DFT results

## silicon carbide in P63mc, No. 186, scandium on the silicon sublattice at the Si core of a vacancy-type Frank partial, polytype 4H, Burgers vector b = 1/4[0001], line sense ⟨11-20⟩, fault lying in (0001), best core structure located, defects 12.3 Å apart along the core
HSE06 on r²SCAN geometries results
remark: the same calculation in r2SCAN missed its lab check in Si; the clean core has a lower form, which was corrected for
segregation energy from the bulk (charge state -1) to the dislocation core (charge state 0), Fermi level at mid-gap, sign chosen so that positive means attraction: 2.40 eV
dislocation binding energy of the defect with charge 0, positive if attractive: 3.52 eV
dislocation binding energy of the defect with charge -1, positive if attractive: 2.12 eV

## GaAs in F-43m, Si on Ga's site at the As core of the perfect 60° dislocation, Burgers vector 1/2⟨110⟩, line along ⟨110⟩, glide plane (111), core structure: glide set, with a 5/7 ring and a single period, one defect per 16.0 Å of line
dielectric-dependent r²SCAN hybrid on r²SCAN geometries results
remark: the same calculation in r2SCAN missed its lab check in Si; includes the potential of a charged line, which depends on the cell
dislocation binding energy of the defect with charge +1, positive if attractive: 0.54 eV